Within r2SCAN+rVV10, rhombohedral CuAlO2(01-12) with a body-centered tetragonal In(101) overlayer (remark: this method failed a lab check: work of separation) is found to have a work of separation of 0.604 J/m².